{"compound": "Li2CaCdSb2", "space_group": "Pmc21", "method": "r2SCAN+SOC", "VB spin splitting [meV]": 47, "α (VB spin splitting) [eV Å]": 0.99, "spin-orbit-induced spin splitting in the conduction band [meV]": 38}
{"compound": "hexagonal perovskite rubidium magnesium hydride", "method": "r2SCAN+SOC", "VB spin splitting [meV]": 0.00, "α (VB spin splitting) [eV Å]": 0.00, "spin-orbit-induced spin splitting in the conduction band [meV]": 0.00, "spin-splitting strength α in the conduction band [eV Å]": 0.00}
{"compound": "InGaS2", "space_group": "C2/c", "method": "r2SCAN+SOC", "VB spin splitting [meV]": 0.00, "α (VB spin splitting) [eV Å]": 0.00, "spin-orbit-induced spin splitting in the conduction band [meV]": 0.00, "spin-splitting strength α in the conduction band [eV Å]": 0.00}
{"compound": "C16H14Cl2Cu2N2O2", "space_group": "No. 14", "method": "r2SCAN+SOC", "VB spin splitting [meV]": 0.00, "α (VB spin splitting) [eV Å]": 0.00, "spin-orbit-induced spin splitting in the conduction band [meV]": 0.00, "spin-splitting strength α in the conduction band [eV Å]": 0.00}
{"compound": "BaLi2CsBr5", "space_group": "No. 123", "method": "r2SCAN+SOC", "VB spin splitting [meV]": 0.00, "α (VB spin splitting) [eV Å]": 0.00, "spin-orbit-induced spin splitting in the conduction band [meV]": 0.00, "spin-splitting strength α in the conduction band [eV Å]": 0.00}
{"compound": "dipotassium ditungstate (K2W2O7)", "space_group": "No. 14", "method": "r2SCAN+SOC", "VB spin splitting [meV]": 0.00, "α (VB spin splitting) [eV Å]": 0.00, "spin-orbit-induced spin splitting in the conduction band [meV]": 0.00, "spin-splitting strength α in the conduction band [eV Å]": 0.00}
{"compound": "K4HgBi2", "space_group": "R-3m", "method": "r2SCAN+SOC", "VB spin splitting [meV]": 0.00, "α (VB spin splitting) [eV Å]": 0.00, "spin-orbit-induced spin splitting in the conduction band [meV]": 0.00, "spin-splitting strength α in the conduction band [eV Å]": 0.00}
{"compound": "UAlNaO5", "space_group": "No. 15", "method": "r2SCAN+SOC", "VB spin splitting [meV]": 0.00, "α (VB spin splitting) [eV Å]": 0.00, "spin-orbit-induced spin splitting in the conduction band [meV]": 0.00, "spin-splitting strength α in the conduction band [eV Å]": 0.00}
{"compound": "Ba2LaCu5S6", "space_group": "C2/m", "method": "r2SCAN+SOC", "VB spin splitting [meV]": 0.00, "α (VB spin splitting) [eV Å]": 0.00, "spin-orbit-induced spin splitting in the conduction band [meV]": 0.00, "spin-splitting strength α in the conduction band [eV Å]": 0.00}
{"compound": "Na2Nb2Se3S", "space_group": "P3m1", "method": "r2SCAN+SOC", "VB spin splitting [meV]": 0.00, "spin-orbit-induced spin splitting in the conduction band [meV]": 8}
{"compound": "RuW2Te4", "space_group": "P1", "method": "r2SCAN+SOC", "VB spin splitting [meV]": 130, "α (VB spin splitting) [eV Å]": 0.81, "spin-orbit-induced spin splitting in the conduction band [meV]": 17, "spin-splitting strength α in the conduction band [eV Å]": 0.18}
{"compound": "CoLiNa2F6", "space_group": "No. 87", "method": "r2SCAN+SOC", "VB spin splitting [meV]": 0.00, "α (VB spin splitting) [eV Å]": 0.00, "spin-orbit-induced spin splitting in the conduction band [meV]": 0.00, "spin-splitting strength α in the conduction band [eV Å]": 0.00}
{"compound": "Re3CsSe4Br2", "space_group": "No. 14", "method": "r2SCAN+SOC", "VB spin splitting [meV]": 0.00, "α (VB spin splitting) [eV Å]": 0.00, "spin-orbit-induced spin splitting in the conduction band [meV]": 0.00, "spin-splitting strength α in the conduction band [eV Å]": 0.00}
{"compound": "GaLaBaS4", "space_group": "No. 11", "method": "r2SCAN+SOC", "VB spin splitting [meV]": 0.00, "α (VB spin splitting) [eV Å]": 0.00, "spin-orbit-induced spin splitting in the conduction band [meV]": 0.00, "spin-splitting strength α in the conduction band [eV Å]": 0.00}
{"compound": "Nb3BaO7N", "space_group": "No. 8", "method": "r2SCAN+SOC", "VB spin splitting [meV]": 9, "α (VB spin splitting) [eV Å]": 0.10, "spin-orbit-induced spin splitting in the conduction band [meV]": 0.00}
{"compound": "PbLuF5", "space_group": "C2/c", "method": "r2SCAN+SOC", "VB spin splitting [meV]": 0.00, "α (VB spin splitting) [eV Å]": 0.00, "spin-orbit-induced spin splitting in the conduction band [meV]": 0.00, "spin-splitting strength α in the conduction band [eV Å]": 0.00}
{"compound": "B2SO6", "space_group": "Ibam", "method": "r2SCAN+SOC", "VB spin splitting [meV]": 0.00, "α (VB spin splitting) [eV Å]": 0.00, "spin-orbit-induced spin splitting in the conduction band [meV]": 0.00, "spin-splitting strength α in the conduction band [eV Å]": 0.00}
{"compound": "BiAs2S4", "space_group": "P1", "method": "r2SCAN+SOC", "VB spin splitting [meV]": 39, "spin-orbit-induced spin splitting in the conduction band [meV]": 320}
{"compound": "C7H6O3S", "space_group": "No. 14", "method": "r2SCAN+SOC", "VB spin splitting [meV]": 0.00, "α (VB spin splitting) [eV Å]": 0.00, "spin-orbit-induced spin splitting in the conduction band [meV]": 0.00, "spin-splitting strength α in the conduction band [eV Å]": 0.00}
{"compound": "AgRbO", "space_group": "No. 139", "method": "r2SCAN+SOC", "VB spin splitting [meV]": 0.00, "α (VB spin splitting) [eV Å]": 0.00, "spin-orbit-induced spin splitting in the conduction band [meV]": 0.00, "spin-splitting strength α in the conduction band [eV Å]": 0.00}
{"compound": "TaPaIn2O8", "space_group": "No. 65", "method": "r2SCAN+SOC", "VB spin splitting [meV]": 0.00, "α (VB spin splitting) [eV Å]": 0.00, "spin-orbit-induced spin splitting in the conduction band [meV]": 0.00, "spin-splitting strength α in the conduction band [eV Å]": 0.00}
{"compound": "SbI2Cl", "space_group": "No. 44", "method": "r2SCAN+SOC", "VB spin splitting [meV]": 150, "spin-orbit-induced spin splitting in the conduction band [meV]": 0.00}
{"compound": "C24H24O2S6", "space_group": "No. 2", "method": "r2SCAN+SOC", "VB spin splitting [meV]": 0.00, "α (VB spin splitting) [eV Å]": 0.00, "spin-orbit-induced spin splitting in the conduction band [meV]": 0.00, "spin-splitting strength α in the conduction band [eV Å]": 0.00}
{"compound": "BiCa3P", "space_group": "No. 127", "method": "r2SCAN+SOC", "VB spin splitting [meV]": 0.00, "α (VB spin splitting) [eV Å]": 0.00, "spin-orbit-induced spin splitting in the conduction band [meV]": 0.00, "spin-splitting strength α in the conduction band [eV Å]": 0.00}
{"compound": "ordered Na0.5Li0.5TlF4", "space_group": "No. 10", "method": "r2SCAN+SOC", "VB spin splitting [meV]": 0.00, "α (VB spin splitting) [eV Å]": 0.00, "spin-orbit-induced spin splitting in the conduction band [meV]": 0.00, "spin-splitting strength α in the conduction band [eV Å]": 0.00}
{"compound": "In2Sr3Cl8", "space_group": "No. 12", "method": "r2SCAN+SOC", "VB spin splitting [meV]": 0.00, "α (VB spin splitting) [eV Å]": 0.00, "spin-orbit-induced spin splitting in the conduction band [meV]": 0.00, "spin-splitting strength α in the conduction band [eV Å]": 0.00}
{"compound": "AlTl2F5", "space_group": "No. 63", "method": "r2SCAN+SOC", "VB spin splitting [meV]": 0.00, "α (VB spin splitting) [eV Å]": 0.00, "spin-orbit-induced spin splitting in the conduction band [meV]": 0.00, "spin-splitting strength α in the conduction band [eV Å]": 0.00}
{"compound": "SnCsBO3", "space_group": "No. 198", "method": "r2SCAN+SOC", "VB spin splitting [meV]": 4, "spin-orbit-induced spin splitting in the conduction band [meV]": 0.00}
{"compound": "Ca(SH)I", "space_group": "P63mc", "method": "r2SCAN+SOC", "VB spin splitting [meV]": 0.00, "spin-orbit-induced spin splitting in the conduction band [meV]": 0.00}
{"compound": "InZnLaTe3", "space_group": "No. 63", "method": "r2SCAN+SOC", "VB spin splitting [meV]": 0.00, "α (VB spin splitting) [eV Å]": 0.00, "spin-orbit-induced spin splitting in the conduction band [meV]": 0.00, "spin-splitting strength α in the conduction band [eV Å]": 0.00}
{"compound": "K2CuRhBr6", "space_group": "Fm-3m", "method": "r2SCAN+SOC", "VB spin splitting [meV]": 0.00, "α (VB spin splitting) [eV Å]": 0.00, "spin-orbit-induced spin splitting in the conduction band [meV]": 0.00, "spin-splitting strength α in the conduction band [eV Å]": 0.00}
{"compound": "BaMg2As2O8", "space_group": "No. 148", "method": "r2SCAN+SOC", "VB spin splitting [meV]": 0.00, "α (VB spin splitting) [eV Å]": 0.00, "spin-orbit-induced spin splitting in the conduction band [meV]": 0.00, "spin-splitting strength α in the conduction band [eV Å]": 0.00}